Task: estimate the B3LYP result for cubic SnSiO4 [F-43m, cubic].
Answer: computed bandgap energy 5.03 eV